DFT results

crystal  space group  case  functional  remark  vertical optical emission energy, defect to valence band, charge -3 before capture [eV]
monoclinic HfO2  #14  complex formed by a substitutional niobium impurity at the hafnium site and a missing oxygen atom, on the O site with 3 Hf neighbours at a mean 2.08 Å, net spin 1 μB at charge -2 and 2 μB at charge -3, in a metastable form at charge -2  HISS  a lower electronic state was found; the spin is unsure; the host also self-traps holes; such values missed their lab check  5.22